1. Ga4Al2P3Sb3 [Pmm2]: DFT (LDA) energy relative to the P-4m2 order with 44% unlike pairs -0.131 meV/atom